Calculations on TlPb2LaBr8 [P2/m] with r2SCAN+rVV10 yield a Vzz(Tl) of 3.65 ×10²¹ V/m², a ηQ(Tl) of 0.65, a Vzz(Pb) of -8.10 ×10²¹ V/m², a ηQ(Pb) of 0.57, a Vzz(La) of 3.05 ×10²¹ V/m² and a ηQ(La) of 0.69.
Calculations on C22H26CdN8O6 [P-1] with r2SCAN+rVV10 yield a ratio of bulk modulus to shear modulus of 3.13, a vl of 3.76 km/s, a transverse acoustic velocity of 1.78 km/s, a mean acoustic wave velocity of 2.00 km/s, a Debye characteristic temperature of 287 K and a minimum lattice thermal conductivity of 0.94 W/m·K.